Calculated properties

Compound; Theory; Remark; Result
CH₃CH(CH₂)CH₃ adsorbed on the ZrAl₃(110) surface, D0₂₃ structure, Al-terminated; rev-vdW-DF2; -; "d(C_ads–Al_surf), shortest 2.02 Å; intramolecular C–C bond length of the adsorbed species 1.53 Å"
HCN adspecies on the Al termination of Ni₂Al₃(101̄1); rev-vdW-DF2; -; "d(C_ads–Al_surf), shortest 2.00 Å; d(N_ads–Al_surf), shortest 1.83 Å; r(C–H) within the adsorbate 1.10 Å; r(C–N) within the adsorbate 1.46 Å"
CCCHCCF₂ on the Al/Cu-terminated (101) facet of the θ phase of CuAl₂; rev-vdW-DF2; -; "d(C_ads–Al_surf), shortest 1.97 Å; d(C_ads–Cu_surf), shortest 2.20 Å; longest C-C bond length in the adsorbate 1.47 Å; r(C–H) within the adsorbate 1.09 Å; r(C–F) within the adsorbate 1.33 Å"
CH2C(CH)N adsorbed on Al/Cu-terminated η2-CuAl(001) (axes b < c < a); rev-vdW-DF2; the surface itself rearranges; "d(C_ads–Al_surf), shortest 1.99 Å; d(C_ads–Cu_surf), shortest 2.04 Å; d(N_ads–Al_surf), shortest 1.87 Å; longest intra-adsorbate C-H bond length 1.10 Å; longest C-C bond length in the adsorbate 1.47 Å; r(C–N) within the adsorbate 1.35 Å"